Calculated properties

Al2Te5 [No. 87] by r2SCAN+rVV10 → me* (∥ ab) 0.58 m₀, electron effective mass along c 0.82 m₀
InRuO4 [No. 14] by r2SCAN → electron effective mass at 11° from the normal to the bc plane 0.93 m₀, me*[010] 4.5 m₀, electron effective mass in a direction tilted 11 degrees from the c axis 8.6 m₀
K2Li2IrO4 [No. 12] by r2SCAN → me*[010] 0.80 m₀, electron effective mass me* at 4° from a 2.2 m₀, electron effective mass at 4° from the normal to the ab plane 29 m₀
Ba2PtAmO6 [C2/m] by r2SCAN → me*[010] 2.0 m₀, me* along [101] 5.2 m₀
C14H18N4O4S2 [No. 2] by r2SCAN+rVV10 → electron effective mass me* at 5° from a 2.8 m₀, effective electron mass at 9° to the b* axis 16 m₀
PdTiO4 [No. 109] by r2SCAN → me* (∥ ab) 1.1 m₀, electron effective mass along c 0.92 m₀
KPaS3 [R-3] by r2SCAN+rVV10 → me* (∥ ab) 19 m₀
Fr2NbOF5 [I4mm] by r2SCAN → me* (∥ ab) 24 m₀
InAl2P3 [No. 9] by r2SCAN → me*[010] 0.28 m₀, electron effective mass at 33° from the normal to the bc plane 0.32 m₀, electron effective mass in a direction tilted 33 degrees from the c axis 0.65 m₀
Rb3Ho3ThTe8 [No. 166] by r2SCAN+rVV10 → me* (∥ ab) 0.64 m₀, electron effective mass along c 0.90 m₀
Ca2MgRhO6 [No. 14] by r2SCAN → electron effective mass at 12° from the normal to the ab plane 0.69 m₀, me*[010] 1.2 m₀, electron effective mass me* at 12° from a 1.4 m₀
InPS4 [No. 20] by r2SCAN+rVV10 → electron effective mass along c 0.38 m₀, me* along a 0.68 m₀, me*[010] 0.89 m₀
C4H7NO6P2S2 [No. 2] by r2SCAN+rVV10 → electron effective mass at 24° from the normal to the bc plane 3.2 m₀, electron effective mass me* at 13° to [011] 5.3 m₀, effective electron mass at 26° to the b* axis 16 m₀
Ba3YGa2O8 [No. 12] by r2SCAN → electron effective mass me* at 13° to [101] 1.6 m₀, me*[010] 6.3 m₀, electron effective mass in a direction tilted 21 degrees from the c axis 9.8 m₀
Mg2ScNpN4 [P2/m] by r2SCAN → electron effective mass me* at 7° to [10−1] 1.1 m₀, me*[010] 3.5 m₀, electron effective mass me* at 5° to [101] 3.7 m₀
PrNdO2Cl2 [P4mm] by r2SCAN → me* (∥ ab) 0.46 m₀, electron effective mass along c 0.71 m₀
Y2BiNpO8 [No. 65] by r2SCAN → me* along a 0.38 m₀, me*[010] 15 m₀, electron effective mass along c 27 m₀
K3GaS3 [No. 14] by r2SCAN+rVV10 → electron effective mass at 17° from the normal to the bc plane 0.38 m₀, effective electron mass m*e (⊥ to that direction) 0.35 m₀
Na2BaTiSe4 [No. 121] by r2SCAN+rVV10 → me* (∥ ab) 1.5 m₀, electron effective mass along c 2.8 m₀
Ag3AlS3 [No. 14] by r2SCAN → electron effective mass in a direction tilted 9 degrees from the c axis 0.21 m₀, me*[010] 0.25 m₀, electron effective mass at 9° from the normal to the bc plane 0.32 m₀
Sr3YbIrO6 [No. 167] by r2SCAN → electron effective mass along c 3.8 m₀
TmCoO3 [Pnma] by r2SCAN+U → me* along a 1.0 m₀, electron effective mass along c 1.0 m₀, me*[010] 20 m₀
Cs3PmV2O8 [No. 164] by r2SCAN → me* (∥ ab) 1.1 m₀, electron effective mass along c 2.5 m₀
Li2PaSe3 [Immm] by r2SCAN → me* along a 2.2 m₀, electron effective mass along c 3.0 m₀, me*[010] 11 m₀